First-principles data

MACE-MPA-0 (machine-learned potential) gives Ba4Co [Pm-3m] (remark: without LO-TO splitting) a highest zone-center phonon of 83 cm⁻¹.

PBEsol gives SrCuSn [P63/mmc] (remark: without LO-TO splitting) a highest zone-center phonon of 204 cm⁻¹.